First-principles data

Q: What does vdW-DF3-opt2 give for perovskite GdMnO₃?
A: The Gd spin moment is 6.76 Bohr magnetons and the Mn spin moment is 3.22 Bohr magnetons.

Q: What does r2SCAN+rVV10 give for GdC2 in I4/mmm?
A: The Gd spin moment is 6.93 Bohr magnetons.